First-principles data

Within ωB97M-V//r2SCAN+rVV10, HfCl4 adsorbed on a full inhibitor layer of butyltrihydroxysilane (bound by Si(nBu)(OH)3 + OH* → SiC4H11O3* + H2O; 4.2 per nm²) on a-HfO2 slab with 6.7 surface OH per nm² (cell footprint 1.19 nm²) (remark: not checked against measurements; includes a rearrangement of the surface; one patch of a glass that a learned potential made; the reference layer relaxed to a lower form) is found to have an adsorption energy for molecular (undissociated) adsorption, negative if favorable of -0.67 eV. Within transition-state theory on optB88-vdW//r2SCAN+rVV10, tricarbonyl(cycloheptatriene)molybdenum adsorbed on a full inhibitor layer of pyridine (bound by pyridine → C5H4N* + ½ H2; 4.5 per nm²), less one molecule per cell, on bare TiN(100) (1.78 nm² cell, gas at 10 Pa) (remark: not checked against measurements; its electronic state is in doubt; with estimated vibrations) is found to have a common logarithm of the fraction of sites occupied by the intact molecule at equilibrium at 250 °C, disregarding reactions of -7.7. The reaction O-[C3H9Si]* + HfCl4 → O-HfCl3* + [C3H9Si]Cl at a full inhibitor layer of (dimethylamino)trimethylsilane (bound by SiMe3(NMe2) + H* → SiC3H9* + C2H7N; 3.3 per nm²), less one molecule per cell, on OH/H-terminated Si0.5Ge0.5(100) (Si-OH and Ge-H on every dimer, alternating from side to side along the row) (cell footprint 1.22 nm²) was studied in r2SCAN+rVV10 (remark: not checked against measurements; one random arrangement of the alloy), where its transition-state energy referenced to the reactants at infinite separation equals 1.18 eV, its energy barrier with respect to the adsorbed state equals 2.28 eV, its energy of the adsorbed products relative to the separated reactants equals 0.19 eV and its overall energy change of reaction from isolated reactants to isolated products equals -0.05 eV. Bis(cyclopentadienyl)cobalt adsorbed on a full inhibitor layer of butanethiol (bound by BuSH → C4H9S* + ½ H2; 5.7 per nm²) on clean Ru(0001) (1.57 nm² surface unit cell, gas-phase pressure of 10 Pa) was studied in transition-state theory on optB88-vdW//r2SCAN+rVV10 (remark: not checked against measurements; with estimated vibrations), where its common logarithm of the fraction of sites occupied by the intact molecule at equilibrium at 250 °C, disregarding reactions equals -6.1.